## Sr2Ag [C2/m]
DFT-PBEsol results
density of states within about 0.4 eV of the Fermi energy: 0.827 states/eV per atom

## Nb3Ru7Ir2 [P-4m2]
DFT-HSE06 results
density of states within about 0.4 eV of the Fermi energy: 0.783 states/eV per atom

## La2Pd3Zn4Al [P-4m2], neutral La on the Pd site (8-fold site), 30-atom cell
HSEsol results
density of states within about 0.4 eV of the Fermi energy: 0.475 states/eV per atom

## Au5Sn [R32], Fe on the Au site (next to 9 Au and 3 Sn), 1 in 20
DFT-PBEsol results
density of states within about 0.4 eV of the Fermi energy: 0.391 states/eV per atom
spin polarization near the Fermi level: -31.39 %
net spin magnetization integrated over the cell: 3.303 Bohr magnetons
largest on-site spin moment: 2.995 Bohr magnetons

## Mg4Co [I4/m], Li on the Mg site, 1 in 20
DFT-PBEsol results
density of states within about 0.4 eV of the Fermi energy: 0.629 states/eV per atom

## TaTi2SnSe8 [P3m1], neutral Se-site vacancy (site 5 of 8), 36-atom cell
HSE06+D3(BJ) results
density of states within about 0.4 eV of the Fermi energy: 0.217 states/eV per atom

## ZrTiMoIr [F-43m], neutral Ti on the Ir site, 32-atom cell
DFT-HSE06 results
density of states within about 0.4 eV of the Fermi energy: 0.476 states/eV per atom

## YScPt2 [Fm-3m], Hf substituting for Sc, 1 in 8
DFT (LDA) results
density of states within about 0.4 eV of the Fermi energy: 0.645 states/eV per atom

## Hf3NbCN2 [I4mm]
HISS results
density of states within about 0.4 eV of the Fermi energy: 0.325 states/eV per atom

## BaIr2In9 [P6/mmm], Cd on the In site (10-fold site), 1 in 18
DFT-PBEsol results
density of states within about 0.4 eV of the Fermi energy: 0.235 states/eV per atom

## CoIrCu4In6 [C2/m]
DFT-r2SCAN results
density of states within about 0.4 eV of the Fermi energy: 0.340 states/eV per atom

## Mg5Zn [R32], neutral Mg on the Zn site, 48-atom cell
DFT (LDA) results
remark: doubtful
density of states within about 0.4 eV of the Fermi energy: 0.344 states/eV per atom

## MgMnAu2 [P4/mmm], Zn on the Mn site, 1 in 8
DFT-PBEsol results
density of states within about 0.4 eV of the Fermi energy: 0.404 states/eV per atom
spin polarization near the Fermi level: -28.22 %
net spin magnetization integrated over the cell: 28.37 Bohr magnetons
largest on-site spin moment: 3.929 Bohr magnetons

## Ba2Ag3GaAl4 [P-4m2], Mg on the Ag site (4-fold site), 8.33% Mg
DFT-PBEsol results
density of states within about 0.4 eV of the Fermi energy: 0.567 states/eV per atom

## La4GeTe3 [Cmmm]
DFT-HSE06 results
density of states within about 0.4 eV of the Fermi energy: 0.361 states/eV per atom

## HfNiAl5 [P4/mmm], Sc on the Hf site, 1 in 4
r²SCAN-L results
density of states within about 0.4 eV of the Fermi energy: 0.347 states/eV per atom

## Ti2Rh [I4/mmm], Mn on the Ti site, 1 in 18
DFT-HSE06 results
density of states within about 0.4 eV of the Fermi energy: 0.384 states/eV per atom
spin polarization near the Fermi level: 9.22 %
largest on-site spin moment: 4.140 Bohr magnetons

## HoMn2Si2 [I4/mmm]
TM results
density of states within about 0.4 eV of the Fermi energy: 0.919 states/eV per atom
spin polarization near the Fermi level: -47.34 %
largest on-site spin moment: 3.783 Bohr magnetons

## Sc15BiTe4Se4 [P1]
vdW-DF3-opt1 results
density of states within about 0.4 eV of the Fermi energy: 0.952 states/eV per atom

## BiSbAs2 [R3m], Te on the As site (next to 3 Sb), 1 in 14
HSE06+D3(BJ) results
density of states within about 0.4 eV of the Fermi energy: 0.234 states/eV per atom

## Pt3In [C2/m]
DFT-HSE06 results
density of states within about 0.4 eV of the Fermi energy: 0.418 states/eV per atom

## Au2CuIn2Sn [P-4m2]
DFT-PBEsol results
density of states within about 0.4 eV of the Fermi energy: 0.369 states/eV per atom

## FeZrAs2 [P4/nmm]
BEEF-vdW results
density of states within about 0.4 eV of the Fermi energy: 0.604 states/eV per atom

## NbV4B6 [Cmmm], Fe on the vanadium site (site 2 of 2), 1 in 16
MS-PBEl results
density of states within about 0.4 eV of the Fermi energy: 0.352 states/eV per atom
spin polarization near the Fermi level: 0.15 %
net spin magnetization integrated over the cell: 2.291 Bohr magnetons
largest on-site spin moment: 1.892 Bohr magnetons